## Ba₂BiSbO₅ in P2₁
MACE-MPA-0+D3(BJ) (machine-learned potential) results
atomic volume: 18.4 Å³/atom

## La₆Sb₂AsTe₃ in C2/m
DFT-LDA results
atomic volume: 31.8 Å³/atom

## Mg₃HgTe₄ in P4̄3m
DFT-LDA results
atomic volume: 32.4 Å³/atom

## trigonal Cs₃Bi₂Cl₉
HSE06 hybrid DFT results
atomic volume: 36.2 Å³/atom